DFT results

| compound | symmetry | functional | volume per atom [Å3/atom] |
|---|---|---|---|
| Ba₂AlTaO₆ (barium aluminum tantalum oxide) | Fm3̄m | PBEsol | 12.6 |
| GaBAl₂N₂P₂ | Pm | PBEsol | 13.2 |
| Mn₂Fe₂Co intermetallic | Cm | MEAM (force field) | 11.8 |
| NbMnGe4 | C2/m | PBE | 15.5 |
| ScTiN₂ (scandium titanium nitride) | Pmmn | LDA | 9.9 |
| GaAlNAs | P3m1 | PET-OMAD-S (machine-learned potential) | 16.5 |
| TaMoC₂ (tantalum molybdenum carbide) | P6̄m2 | PET-MAD-S 1.6 (machine-learned potential) | 11.0 |
| Ba₃Ti₂NbO₉ (barium titanium niobium oxide) | P3̄m1 | SevenNet-l3i5 (machine-learned potential) | 13.6 |